Calculated properties

Q: What does r²SCAN+rVV10 give for the C_S + V_S pair on opposite faces of a free-standing 2H-WS2 monolayer (remark: not checked against measurements)?
A: The formation energy when neutral (from graphite and α-S) is 5.68 eV.